crystal  system  functional  remark  activation barrier (from the adsorbed state) [eV]  transition-state energy (relative to the separated reactants) [eV]  reverse barrier (from the adsorbed products) [eV]  overall barrier (largest rise from any state to a later one, desorption included) [eV]
α-cristobalite SiO2(101) with single silanols (one OH per surface Si) at 4.9 per nm²  reaction O-Hf(NEtMe)3* + H2O + H2O → O-Hf(NEtMe)2(OH)* + HNEtMe + H2O (co-reactant's ligand exchange; following O-H* + Hf(NEtMe)4 → O-Hf(NEtMe)3* + HNEtMe; the grafted Hf is bonded to one O and one OH of the surface), slab model with a 1.63 nm² lateral cell  rev-vdW-DF2//r2SCAN+rVV10  r2SCAN+rVV10 missed its lab check on barriers  0.42  -0.82  0.58  1.02
Si(111), with one H on each top Si atom  etch step (*Si)SiHF2 + H2O(g) → *SiH + SiHF2(OH)(g) (H2O breaking the last Si-Si back bond), 1.15 nm² cell  r2SCAN+rVV10  this method missed its lab check on barriers  1.23  1.00  2.18  1.23